First-principles data

formula	symmetry	system	functional	theoretical bandgap [eV]
YO3	Cmcm	on the lattice of LaO3	DFT-PBEsol	0.0